r²SCAN run on amorphous In-Ga-Zn-O (In:Ga:Zn = 4:1:1), O atom (of a hydroxyl; neighbours Zn at 1.92 Å (which has 5 O), In at 2.26 Å (5 O); H at 0.974 Å; 0.97 Å from the defect) at interstitial H (charge -1; as a hydroxyl; nearest metals Zn at 2.5 Å, In at 2.8 Å, In at 2.8 Å, Ga at 3.0 Å and Ga at 3.1 Å) (remark: such values missed their lab check; a learned potential made the glass; it may ionize in a larger cell; metals trap two of the electrons, and in HSE06 such forms are almost never as stable as charge +1) finished: ¹⁷O quadrupole coupling C_Q (eQV_zz/h) = -5.95 MHz, EFG asymmetry parameter η = 0.53
HSE06 on r²SCAN geometries run on a-InGaZnO4 (low density, 5.24 g/cc), O atom (bonded to 2 Ga and 1 Zn at 1.87 to 2.02 Å), defect-free, melt-quenched sample 4 (remark: such values missed their lab check; a learned potential made the glass) finished: ¹⁷O quadrupole coupling C_Q (eQV_zz/h) = 4.54 MHz
r²SCAN run on amorphous In-Ga oxide (In:Ga = 3:1), O atom (bonded to 4 In; 3.80 Å from the defect) at interstitial H (charge +1; as a hydroxyl; nearest metals In at 2.5 Å, In at 2.7 Å, In at 2.7 Å, In at 2.9 Å and In at 3.0 Å) (remark: such values missed their lab check; a learned potential made the glass; includes a lasting rearrangement of the glass) finished: ¹⁷O quadrupole coupling C_Q (eQV_zz/h) = -2.27 MHz, EFG asymmetry parameter η = 0.56
HSE06 on r²SCAN geometries run on amorphous In-Ga-Zn oxide (In:Ga:Zn = 1:2:1), O atom (bonded to 3 Ga; 3.48 Å from the defect) at interstitial H (charge -1; as H on metal; nearest metals Ga at 1.7 Å, Zn at 1.7 Å, Ga at 2.5 Å, Zn at 2.7 Å and Ga at 3.0 Å) (remark: such values missed their lab check; a learned potential made the glass; usually not the lowest form at this charge; includes a lasting rearrangement of the glass) finished: ¹⁷O quadrupole coupling C_Q (eQV_zz/h) = 5.42 MHz